First-principles data

We ran r²SCAN on a neutral selenium vacancy in a sheet of Pd5SnSe2 (32-atom cell) and found that its electron work function is 5.11 eV.
We ran GGA-PBEsol on orthorhombic Ta2Au(010) [Fmmm] (10.6 Å film) and found that its electron work function is 4.59 eV.
When tetragonal LaPd2GeSb(110) [P4/nmm] (8.9 Å film) is calculated with HSE06, the electron work function is 4.16 eV.
When the (110) surface of Ca5Ag4Zn [P4/mmm] (10.3 Å film) is calculated with SOGGA, the electron work function is 2.87 eV.
We ran GGA-PBEsol on a (110)-cut slab of Ba3Ca (about 14 Å thick, with Eu for the outermost Ba) and found that its electron work function is 2.61 eV.
We ran GGA-PBEsol on orthorhombic RuNiAl(001) [Cmcm] (5.7 Å film) and found that its electron work function is 4.66 eV.
We ran r²SCAN on tetragonal RuPtNi2(100) [I-4m2] (5.4 Å film) and found that its electron work function is 5.12 eV.
When the (110) surface of LaCoPdSb2 [P4/nmm] (9.0 Å film) is calculated with r²SCAN, the electron work function is 4.12 eV.
We ran LDA on trigonal AuCuSnBi(11-20) [P3m1] (6.5 Å film) and found that its electron work function is 4.71 eV.
When tetragonal Ga5P4Sb(100) [I-4] (4.4 Å film) is calculated with HSE06, the electron work function is 4.41 eV.
When tetragonal FePt2Zn(110) [P4/mmm] (7.8 Å film) is calculated with GGA-PBEsol, the electron work function is 5.02 eV.
When tetragonal Hf5NbFe4(110) [P4/mmm] (6.6 Å film) is calculated with GGA-PBEsol, the electron work function is 4.26 eV.
When the (110) surface of MnNiSn [F-43m] (4.1 Å film) is calculated with GGA-PBEsol, the electron work function is 4.44 eV.
When monoclinic Ca3PdCu(010) [P2_1/m] (4.2 Å film) is calculated with HSE06, the electron work function is 2.71 eV.
We ran r²SCAN on trigonal HfTaSi2C4(11-20) [P3m1] (4.9 Å film) and found that its electron work function is 3.82 eV.
When a sheet of HfZrS2Te2 [P2/m] (1 layer) is calculated with r2SCAN+D3(BJ)-ATM (remark: doubtful), the electron work function is 5.07 eV.
When the (100) surface of SrCa2Cu9 [C2/m] (12.6 Å film) is calculated with r2SCAN+D3(BJ), the electron work function is 3.25 eV.
We ran r²SCAN on the (001) surface of Rb2CoF4 [I4/mmm] (20.5 Å film) and found that its electron work function is 2.32 eV.
We ran PBEsol+SOC on trigonal Li2UN2(11-20) [P-3m1] (5.2 Å film) (remark: doubtful) and found that its electron work function is 3.02 eV.
When the (100) surface of IrPd3 [I4/mmm] (5.8 Å film) is calculated with vdW-DF-cx, the electron work function is 5.24 eV.
We ran HSE06 on hexagonal MgLaZn(10-10) [P-62m] (12.7 Å film) and found that its electron work function is 2.74 eV.
When a (0001)-cut slab of Co (about 10 Å thick, with Fe for the outermost Co) is calculated with HISS (remark: doubtful), the electron work function is 4.67 eV.
We ran GGA-PBEsol on monoclinic TiSiNbGe3(100) [C2] (6.4 Å film) and found that its electron work function is 4.34 eV.
We ran HSE06 on trigonal Hf3ZrC2Sn2(11-20) [P3m1] (6.6 Å film) and found that its electron work function is 3.43 eV.